Simulation summary

| compound | space group | method | energy of mixing from ZnTlGaO4 and ZnTlAlO4 in the R3m structure [meV/atom] |
|---|---|---|---|
| Zn3Tl3Al2GaO12 | Cm | GGA-PBE | -1.895 |